DFT results

YbAl2 in #227 / DFT-r2SCAN / nearest-neighbour spacing d(Al–Al) 2.77 Å / Yb–Al nearest-neighbor distance 3.24 Å
SrGaSn3 in #12 / DFT-r2SCAN / nearest-neighbour spacing d(Ga–Ga) 2.57 Å / Ga–Sn nearest-neighbor distance 2.88 Å / nearest-neighbour spacing d(Sn–Sn) 2.93 Å / Sr–Sn nearest-neighbor distance 3.37 Å
Y2Pt9In in #123 / DFT-r2SCAN / Pt–In nearest-neighbor distance 2.83 Å / nearest-neighbour spacing d(Pt–Pt) 2.83 Å / Y–Pt nearest-neighbor distance 2.88 Å
Ca2MnPd9 in #123 / DFT-r2SCAN / Mn–Pd nearest-neighbor distance 2.73 Å / nearest-neighbour spacing d(Pd–Pd) 2.73 Å / Ca–Pd nearest-neighbor distance 2.85 Å
Ag2GaAl in #25 / DFT-r2SCAN / Ag–Ga nearest-neighbor distance 2.77 Å / Ag–Al nearest-neighbor distance 2.78 Å
Mg2Cu4Au3 in C2/m / DFT-r2SCAN / Cu–Au nearest-neighbor distance 2.68 Å / nearest-neighbour spacing d(Cu–Cu) 2.68 Å / Mg–Cu nearest-neighbor distance 2.69 Å
Sc11Ru4 in #225 / DFT-r2SCAN / Sc–Ru nearest-neighbor distance 2.63 Å
Y2AgZn3Al4 in #115 / DFT-r2SCAN / Zn–Al nearest-neighbor distance 2.42 Å / Ag–Al nearest-neighbor distance 2.55 Å / Y–Zn nearest-neighbor distance 3.16 Å
K3PaSn2Te6 in #12 / r2SCAN+rVV10 / Pa–Te nearest-neighbor distance 3.02 Å / Sn–Te nearest-neighbor distance 3.17 Å / K–Te nearest-neighbor distance 3.47 Å
C22H46N6S2 in #2 / r2SCAN+rVV10 / H–N nearest-neighbor distance 1.02 Å / C–H nearest-neighbor distance 1.09 Å / C–N nearest-neighbor distance 1.34 Å / C–S nearest-neighbor distance 1.70 Å
Hg3NpSe2Cl6 in #12 / r2SCAN+U / Hg–Se nearest-neighbor distance 2.54 Å / Np–Cl nearest-neighbor distance 2.60 Å
Sc3Ni2Al in P4/mmm / DFT-r2SCAN / Sc–Ni nearest-neighbor distance 2.70 Å / Sc–Al nearest-neighbor distance 2.96 Å
MgSn3Se4 in #166 / r2SCAN+rVV10 / Mg–Se nearest-neighbor distance 2.80 Å / Sn–Se nearest-neighbor distance 2.97 Å
C15H13FO2 in #2 / r2SCAN+rVV10 / H–O nearest-neighbor distance 0.98 Å / C–H nearest-neighbor distance 1.08 Å / C–O nearest-neighbor distance 1.22 Å / nearest-neighbour spacing d(C–C) 1.39 Å / C–F nearest-neighbor distance 1.41 Å
MnNi15Sb4 in #123 / DFT-r2SCAN / Mn–Ni nearest-neighbor distance 2.51 Å / nearest-neighbour spacing d(Ni–Ni) 2.51 Å / Ni–Sb nearest-neighbor distance 2.59 Å
La2RhPt3Al4 in P-4m2 / DFT-r2SCAN / Pt–Al nearest-neighbor distance 2.50 Å / Rh–Al nearest-neighbor distance 2.50 Å / La–Pt nearest-neighbor distance 3.29 Å